DFT results

At the PBEsol+U level, a vanadium atom occupying a Pb lattice site in tetragonal PbSe₂ (space group I4/mcm, No. 140) (25% V) (remark: doubtful: the moment doesn't fit the electron count, so bands are partly filled on this k-mesh) shows a cell spin magnetic moment of 2.539 Bohr magnetons and a largest atomic spin magnetic moment of 2.349 Bohr magnetons.
According to DFT (PBEsol), rhombohedral Rb₃K₂CuP₂ (space group R3̄m, No. 166) has a bulk elastic modulus of 20 GPa.
According to r2SCAN+SOC, the point defect In_Ge in tetragonal ScZn₂Ge (space group P4/mmm, No. 123) (1 in 8) has a N(E) within ~0.4 eV of E_F of 0.285 states/eV per atom.
According to r2SCAN meta-GGA, the neutral point defect Scᵢ in tetragonal ScHf₂Ga₉ (space group P4/mmm, No. 123) (48-atom cell, from the pure elements) has a ΔE_f of 1.03 eV.
According to HSE06 hybrid DFT, tetragonal V₄Mo₅(110) (space group I4/mmm, No. 139) (6.5 Å film) has a N(E) within ~0.2 eV of E_F of 0.869 states/eV per atom.
According to HSE06 hybrid DFT, tetragonal Y₂ScTe₂(101) (space group P4/mbm, No. 127) (12.4 Å film) has an electron work function of 3.24 eV.
At the r2SCAN meta-GGA level, monoclinic Sn₄Ge₄SSe₇ (space group Pm, No. 6) shows a computed largest energy gap near the Fermi level of 0.868 eV and a computed energy of the lowest unoccupied state relative to the highest occupied state of 0.868 eV.
According to PET-OMat-S (machine-learned potential), trigonal MgLaNi₂Ga₂(112̄0) (space group P3̄m1, No. 164) (8.4 Å film) has a specific surface energy of 1.11 J m⁻².